r2SCAN run on rock salt yttrium monosulfide in Fm-3m (remark: not checked against measurements) finished: ballistic-limit conductance per cross-sectional area, current crossing the (001) plane = 0.704 ×10¹⁵ S/m², ballistic-limit conductance per cross-sectional area, current crossing the (110) plane = 0.761 ×10¹⁵ S/m², ballistic-limit conductance per cross-sectional area, current crossing the (111) plane = 0.782 ×10¹⁵ S/m², ⟨G/A⟩ in the ballistic limit, averaged over all plane normals = 0.750 ×10¹⁵ S/m²